Simulation summary

a-HfO2 (6.7 OH/nm²) bearing O-WF5* from O-H* + WF6 → O-WF5* + HF, H2 adsorbed, cell footprint 1.19 nm² by HSE06-D3(BJ)//r2SCAN+rVV10 (remark: not checked against measurements; one patch of a glass that a learned potential made; the precursor's own reaction is doubtful) -> energy change on adsorption of the intact molecule (negative if bound) -0.15 eV